crystal	space group	case	functional	remark	maximum zone-center phonon frequency (no LO-TO splitting) [cm⁻¹]
Ce₂O₂Se	#164	keeping the Ce₂O₂S lattice	MACE-MPA-0 (machine-learned potential)	without LO-TO splitting	359
intermetallic SrCu₂Al	#166	-	PBEsol	without LO-TO splitting	330
SrMgSb (strontium magnesium antimonide)	#139	pressure: 8 GPa	r²SCAN	without LO-TO splitting	273
Ti₃S₂Te₄	#156	-	rVV10	without LO-TO splitting	314
intermetallic VAu	#129	pressure: 16 GPa	HSE12s	doubtful; without LO-TO splitting	286
Sr2CrNbO6	C2/m	at 2 GPa	PBEsol	not the ground state; without LO-TO splitting	814
Ruddlesden-Popper SnBa₂O₄	-	-	optB88-vdW	without LO-TO splitting	590
Ga₂BN₂Sb	#8	-	PET-OMat-S (machine-learned potential)	without LO-TO splitting	1340
K₂ThSb₂ (potassium thorium antimonide)	#164	-	r²SCAN	without LO-TO splitting	144
ScAlN₂ (scandium aluminum nitride)	#115	pressure: 4 GPa	PBEsol	without LO-TO splitting	672
theta-TaN	#187	(101̄0) plane strained biaxially by -0.75%	PBEsol	without LO-TO splitting	572
intermetallic LiZrIn₆	#123	-	PBEsol	without LO-TO splitting	212